| Compound | Space group | System | Theory | Remark | Result |
|---|---|---|---|---|---|
| rutile O₂Sn | - | niobium–indium defect pair (NbSn–InSn) | HSE06 | - | Eb (positive means attraction) for p-type limit, EF = Ev 0.13 eV; Eb (positive means attraction) for EF = Ev + Eg/2 0.70 eV; Eb (positive means attraction) for n-type limit, EF = Ec 0.70 eV; Eb (positive means attraction) for neutral pair from neutral constituents 3.01 eV |
| monoclinic HfO₂ | - | lanthanum–lanthanum defect pair (LaHf–LaHf) | HSE06 | the host may rearrange around La_Hf–La_Hf(+1); a lower state of La_Hf–La_Hf(+1) may be missing; the host may rearrange around La_Hf(+1) | Eb (positive means attraction) for La_Hf⁰ + La_Hf⁺ → (La_Hf-La_Hf)⁺ 0.88 eV |
| cubic AsGa | - | vacancy–indium defect pair (VGa–InGa) | HSE06 | In_Ga–v_Ga can rearrange into a lower defect; v_Ga can rearrange into a lower defect | Eb (positive means attraction) for In_Ga⁰ + Vac_Ga⁰ → (In_Ga-Vac_Ga)⁰ 0.07 eV; Eb (positive means attraction) for In_Ga⁰ + Vac_Ga⁻ → (In_Ga-Vac_Ga)⁻ 0.11 eV; Eb (positive means attraction) for In_Ga⁰ + Vac_Ga²⁻ → (In_Ga-Vac_Ga)²⁻ 0.13 eV; Eb (positive means attraction) for In_Ga⁰ + Vac_Ga³⁻ → (In_Ga-Vac_Ga)³⁻ 0.08 eV |
| diamond-cubic Ge | #227 | gallium–boron defect pair (GaGe–BGe) | HSE06 | - | Eb (positive means attraction) for B_Ge⁻ + Ga_Ge⁻ → (B_Ge-Ga_Ge)²⁻ -0.30 eV |
| monoclinic HfO₄Zr | #7 | aluminum–aluminum defect pair (AlZr–AlZr), ordered alloy | PBE0 | - | Eb (positive means attraction) for Al_Zr⁻ + Al_Zr⁻ → (Al_Zr-Al_Zr)²⁻ 0.15 eV |
| monoclinic Ga₂O₃ | - | gallium–nitrogen defect pair (Gaᵢ–N_O) | r2SCAN | - | Eb (positive means attraction) for N_O⁻ + Gaᵢ³⁺ → (N_O-Gaᵢ)²⁺ 2.18 eV; Eb (positive means attraction) for N_O⁻ + Gaᵢ⁺ → (N_O-Gaᵢ)⁰ 1.03 eV |
| hexagonal La₂O₃ | #164 | nitrogen–germanium defect pair (NO–GeLa) | r2SCAN | the host may rearrange around N_O(+2) | Eb (positive means attraction) for Ge_La⁺ + N_O²⁺ → (Ge_La-N_O)³⁺ 0.88 eV |
| wurtzite GaN | P63mc | Be on Ga's site next to Ca on Ga's site | HSE06 | the host may rearrange around Be_Ga–Ca_Ga(+1) | Eb (positive means attraction) for Be_Ga⁰ + Ca_Ga⁺ → (Be_Ga-Ca_Ga)⁺ 1.38 eV |